Computed values

At the PET-OMAD-S (machine-learned potential) level, Nb₂S₅ in C2/c shows a Hill shear modulus of 25.11 GPa, a Young's modulus (Voigt–Reuss–Hill average) of 60.52 GPa, a highest zone-center phonon frequency of the computed cell of 428.4 cm^-1, a polycrystalline Poisson's ratio ν (Hill average) of 0.205, a polycrystalline longitudinal sound velocity of 4.097 km/s and a speed of sound (shear waves, polycrystal) of 2.495 km/s.
According to EAM (force field), FeCo₄PtNi₆ in Immm has a Hill shear modulus of 67.57 GPa, a Young's modulus (Voigt–Reuss–Hill average) of 180.4 GPa, a highest zone-center phonon frequency of the computed cell of 310.6 cm^-1, a FePt₅Ni₆–FeCo₅Ni₆ mixing energy (Immm endmembers as reference) of -13.56 meV per atom, a polycrystalline Poisson's ratio ν (Hill average) of 0.335 and a polycrystalline longitudinal sound velocity of 5.116 km/s.
At the MACE-MPA-0+D3(BJ) (machine-learned potential) level, Y₄ScAlO₉ in P2₁/c shows a Hill shear modulus of 52.03 GPa, a Young's modulus (Voigt–Reuss–Hill average) of 135.4 GPa, a highest zone-center phonon frequency of the computed cell of 807.4 cm^-1, an Y₄Al₂O₉–Y₄Sc₂O₉ mixing energy (P21/c endmembers as reference) of 17.79 meV per atom, a polycrystalline Poisson's ratio ν (Hill average) of 0.302 and a polycrystalline longitudinal sound velocity of 6.423 km/s.
According to rVV10, HfZr₄Se₇Te₃ in P3m1 has a Hill shear modulus of 19.77 GPa, a Young's modulus (Voigt–Reuss–Hill average) of 49.27 GPa, an elastic constant C11 of 86.63 GPa, an elastic constant C12 of 19.35 GPa, an elastic constant C13 of 13.25 GPa and an elastic constant C33 of 43.29 GPa.
At the SevenNet-l3i5 (machine-learned potential) level, Ta₂NbGa₂ in P4/mbm shows a Hill shear modulus of 69.72 GPa, a Young's modulus (Voigt–Reuss–Hill average) of 185.7 GPa, an elastic constant C11 of 265.8 GPa, an elastic constant C12 of 137.1 GPa, an elastic constant C13 of 152.1 GPa and an elastic constant C33 of 238.7 GPa.
At the SevenNet-0 (machine-learned potential) level, Y₅Ir₂O₁₂ in C2/m shows a Hill shear modulus of 50.51 GPa, a Young's modulus (Voigt–Reuss–Hill average) of 134.4 GPa, a polycrystalline Poisson's ratio ν (Hill average) of 0.330, a polycrystalline longitudinal sound velocity of 5.487 km/s, a speed of sound (shear waves, polycrystal) of 2.762 km/s and a Debye characteristic temperature from elastic data of 387.5 K.
At the PET-OMAD-S (machine-learned potential) level, Hf4Cu3AgGe8 in I-42m shows a Hill shear modulus of 64.24 GPa, a Young's modulus (Voigt–Reuss–Hill average) of 163.8 GPa, a highest zone-center phonon frequency of the computed cell of 245.0 cm^-1, a HfCuGe₂–HfAgGe₂ mixing energy (P4/nmm endmembers as reference) of 13.71 meV per atom, a polycrystalline Poisson's ratio ν (Hill average) of 0.275 and a polycrystalline longitudinal sound velocity of 4.505 km/s.
At the MACE-MPA-0+D3(BJ) (machine-learned potential) level, Hg₂Zn₅Te₇ in Cm shows a Hill shear modulus of 17.44 GPa, a Young's modulus (Voigt–Reuss–Hill average) of 46.73 GPa and a polycrystalline Poisson's ratio ν (Hill average) of 0.340.